At the r2SCAN level, the (010) facet of ordered Sc0.8Al0.2N (Immm) (4.4-Å-thick slab) shows a mean distance to the nearest neighbour of 2.106 Å, a distance between the film's outermost nuclei of 2.636 Å and a shortest distance between two atoms of 1.993 Å.